First-principles data

Ti$_4$Eu$_3$BaO$_{10}$ (I4/mmm); HSEsol; net magnetization: 1.18 μB/atom
Ni$_5$Ge(010) (Cmmm), 20.7 Å thick film; DFT-r2SCAN; net magnetization: 0.29 μB/atom